Calculated properties

* Mo3SeS5, sheet: DFT-HSE06 (remark: doubtful) ionization potential 6.05 eV
* ordered Sn₀.₇₅Si₀.₂₅S₂ [#5]: PET-OMat-S (machine-learned potential) shear modulus (Hill average) 11.58 GPa, Young's modulus (Hill average) 27.11 GPa, highest zone-centre vibration of the computed cell 536.4 cm⁻¹, Poisson's ratio (Hill average) 0.171, longitudinal speed of sound in a polycrystal 3.040 km/s, transverse speed of sound in a polycrystal 1.915 km/s